First-principles data

Li₂PdIn intermetallic in F4̄3m was studied in DFT-r2SCAN (remark: not checked against measurements), where its In p-state weight in the summed PDOS at EF equals 58 %. Within r2SCAN+rVV10, SiF₄ adsorbed on the clean, buckled-dimer Si(100)-p(2×2) surface (coverage 0.85 × 10¹⁴ cm⁻², molecular state) (remark: at best metastable, as a reacted form is lower in r2SCAN+rVV10) is found to have a q_ads (Bader, net) of -0.06 e and a vacuum level shift ΔE_vac due to adsorption of -0.01 eV. Within r2SCAN + transition-state theory with r2SCAN vibrations, a surface Si vacancy on Os/Si-terminated OsSi(110) (CsCl structure) (ideal truncation of the bulk crystal) (remark: this method missed its lab check on pure metals' adatoms; this ideal face wouldn't be stable in equilibrium; uses lower magnetic states in which it wasn't relaxed) is found to have a log10 of the single-defect diffusivity in the [001] direction in cm² s⁻¹ at 300 °C of -6.7, a common logarithm of the surface mass-transport product δD (cm³/s) for diffusion along [001] in stoichiometric material at 100 °C of -52.6, a common logarithm of the surface mass-transport product δD (cm³/s) for diffusion along [001] in stoichiometric material at 300 °C of -37.5 and a common logarithm of the surface mass-transport product δD (cm³/s) for diffusion along [001] in stoichiometric material at 400 °C of -33.3. the decomposition CH₂N* → HCN* + H* over Al-terminated γ-TiAl(110) was studied in harmonic transition-state theory on rev-vdW-DF2 (remark: this method missed its lab check on barriers), where its 200 °C forward rate constant, log10(k/s⁻¹) equals 7.8, its 300 °C forward rate constant, log10(k/s⁻¹) equals 8.7, its 400 °C forward rate constant, log10(k/s⁻¹) equals 9.3 and its log10 of the backward rate constant in site⁻¹ s⁻¹ at 300 °C and unit coverages equals 6.1. Within DFT-HSE06, a B dopant on an O site (BO) in dysprosium oxide (Dy₂O₃) in Ia3̄ (remark: a further charge may be stable) is found to have a highest thermodynamically stable charge state of 5 e. Within PBE0-D3(BJ)//ωB97X-D3(BJ), the gas-phase dissociative electron attachment e⁻ + AlH3(NMe3) → AlH2(NMe3)⁻ + H (remark: not checked against measurements) is found to have a thermochemical threshold at 0 K of 3.36 eV. Within PBE0-D3(BJ)//ωB97X-D3(BJ), dissociative electron ionisation of an isolated CHI molecule into CI⁺, atomic hydrogen and 2 outgoing electrons (remark: a ground state's spin is unsure) is found to have a thermochemical threshold at 0 K of 12.07 eV. Within B2GP-PLYP-D3(BJ)//ωB97X-D3(BJ), the gas-phase dissociative ionization e⁻ + SiH2=NH → SiH2⁺ + NH + 2 e⁻ (parent molecule: silanimine) (remark: not checked against measurements) is found to have a thermochemical threshold at 0 K of 13.57 eV. Within r2SCAN+rVV10, B₂H₆ precursor or reactant on a fluorinated α-Al₂O₃(0001) surface with 15.3 bridging fluorine atoms per nm² (coverage 0.73 × 10¹⁴ cm⁻², molecular state) is found to have a q_ads (Bader, net) of 0.01 e and a vacuum level shift ΔE_vac due to adsorption of 0.01 eV. wurtzite Zn₀.₆₇Mg₀.₃₃O doped with Hf (2.08% of cation sites), charge-compensated by cation vacancies (2.08% of cation sites) (fully relaxed, single Zn₃₀Mg₁₆HfO₄₈ SQS, single domain) was studied in DFT-r2SCAN (remark: not checked against measurements), where its C11 equals 196 GPa, its C12 equals 116 GPa, its C13 equals 101 GPa, its C33 equals 146 GPa and its C44 equals 44 GPa. An O atom (bonded to 1 In, 1 Ga and 1 Zn at 1.82 to 2.26 Å) in amorphous InGaZnO4 of low density (5.53 g/cm³) (defect-free, quenched sample 2) was studied in r2SCAN with semicore states (remark: such values missed their lab check; a learned potential made the glass), where its electric quadrupole coupling constant C_Q of the O-17 nucleus equals 4.76 MHz. Within harmonic transition-state theory on rev-vdW-DF2, CHNH₂* → CHNH* + H* on Ru(101̄5) (remark: this method missed its lab check on barriers) is found to have a 200 °C forward rate constant, log10(k/s⁻¹) of 7.2, a 300 °C forward rate constant, log10(k/s⁻¹) of 8.2, a 400 °C forward rate constant, log10(k/s⁻¹) of 8.9 and a log10 of the backward rate constant in site⁻¹ s⁻¹ at 300 °C and unit coverages of 0.6.